First-principles data

With GGA-PBE, we obtain for the intermetallic TaWMo(010) surface (space group No. 42) (11.3 Å slab) (remark: doubtful: it includes the strain energy of another functional's geometry) a specific surface energy of 2.84 J/m^2.
With GGA-PBE, we obtain for the intermetallic Fe2CoAu(110) surface (space group No. 47) (8.7 Å slab) a specific surface energy of 1.50 J/m^2.
Calculations on the intermetallic CuSn4(110) surface (space group No. 68) (5.6 Å slab) with r²SCAN (remark: doubtful: it includes the strain energy of another functional's geometry) yield a specific surface energy of 0.33 J/m^2.
Calculations on the (10-11) surface of Ag4Te3 (space group R-3m) (7.2 Å film) with PBE+D3(BJ) (remark: doubtful: it includes the strain energy of another functional's geometry) yield a specific surface energy of 0.49 J/m^2.
With r²SCAN, we obtain for the intermetallic AuIn(110) surface (space group No. 123) (5.3 Å slab) (remark: doubtful: it includes the strain energy of another functional's geometry) a specific surface energy of 0.47 J/m^2.
With SevenNet-l3i5 (machine-learned potential), we obtain for the (010) surface of chromium iron arsenide CrFeAs2 (space group No. 26) (6.0 Å slab) a specific surface energy of 1.90 J/m^2.
With LDA, we obtain for the intermetallic W4Re(0001) surface (space group No. 166) (4.5 Å slab) (remark: doubtful: it includes the strain energy of another functional's geometry) a specific surface energy of 4.05 J/m^2.
Calculations on the (100) surface of zirconium tantalum carbide ZrTa4C5 (space group No. 12) (9.1 Å slab) with PET-MAD-S 1.6 (machine-learned potential) yield a specific surface energy of 3.64 J/m^2.
Calculations on the indium(II) telluride(101) surface (space group No. 140) (5.4 Å slab) with LDA (remark: doubtful: it includes the strain energy of another functional's geometry) yield a specific surface energy of 0.26 J/m^2.
Calculations on the chalcopyrite silver indium diselenide(110) surface (4.3 Å slab) with MACE-MPA-0 (machine-learned potential) yield a specific surface energy of 0.27 J/m^2.
Calculations on the intermetallic BaSn5(11-20) surface (space group No. 191) (8.0 Å slab) with PET-OMAD-S (machine-learned potential) yield a specific surface energy of 0.46 J/m^2.
With MACE-MPA-0 (machine-learned potential), we obtain for the (110) surface of Co2ZnGe (space group Fm-3m) (6.0 Å film) a specific surface energy of 1.33 J/m^2.
Calculations on the (110) surface of barium calcium silicide BaCaSi4 (space group No. 20) (13.0 Å slab) with WC (remark: doubtful: it includes the strain energy of another functional's geometry) yield a specific surface energy of 0.79 J/m^2.
Calculations on the GaIn2SbAs2(11-20) surface (space group No. 156) (4.3 Å slab) with GGA-PBEsol yield a specific surface energy of 0.38 J/m^2.
With LDA, we obtain for the CdSiN2(11-20) surface (space group No. 160) (9.5 Å slab) (remark: doubtful: it includes the strain energy of another functional's geometry) a specific surface energy of 0.72 J/m^2.
Calculations on the yttrium orthotantalate(100) surface (space group No. 119) (4.0 Å slab) with GGA-PBE yield a specific surface energy of 0.55 J/m^2.